First-principles data

Compound; Case; Method; Remark; Result
hydrogen interstitial defect in amorphous In-Ga-Zn oxide of metal composition In:Ga:Zn = 1:2:1; 171-atom sample no. 2; r2SCAN + transition-state theory; "a learned potential made the glass; not checked against measurements"; "H/D diffusivity ratio, DH/DD, at 100 °C 1.9; H/D diffusivity ratio, DH/DD, at 200 °C 1.8"
interstitial hydrogen in amorphous indium silicon oxide (In:Si = 14:1); 152-atom sample no. 2; r2SCAN + transition-state theory; "a learned potential made the glass; not checked against measurements"; "H/D diffusivity ratio, DH/DD, at 100 °C 1.8; H/D diffusivity ratio, DH/DD, at 200 °C 1.5; H/D diffusivity ratio, DH/DD, at 300 °C 1.4; H/D diffusivity ratio, DH/DD, at 400 °C 1.4"
interstitial H in amorphous InGaZnO4 of low density (4.75 g/cm³); 168-atom sample no. 3; r2SCAN + transition-state theory; "a learned potential made the glass; not checked against measurements"; "H/D diffusivity ratio, DH/DD, at 100 °C 1.7; H/D diffusivity ratio, DH/DD, at 200 °C 1.5; H/D diffusivity ratio, DH/DD, at 300 °C 1.5; H/D diffusivity ratio, DH/DD, at 400 °C 1.5"
interstitial hydrogen in amorphous indium zinc oxide (In:Zn = 5:1); 174-atom sample no. 3; r2SCAN + transition-state theory; "a learned potential made the glass; not checked against measurements"; "H/D diffusivity ratio, DH/DD, at 100 °C 3.7; H/D diffusivity ratio, DH/DD, at 200 °C 2.5; H/D diffusivity ratio, DH/DD, at 400 °C 1.8"
hydrogen interstitial defect in amorphous In-Ga-Zn oxide of metal composition In:Ga:Zn = 2:1:2; 161-atom sample no. 1; r2SCAN + transition-state theory; "a learned potential made the glass; not checked against measurements"; "H/D diffusivity ratio, DH/DD, at 100 °C 2.8; H/D diffusivity ratio, DH/DD, at 200 °C 2.2"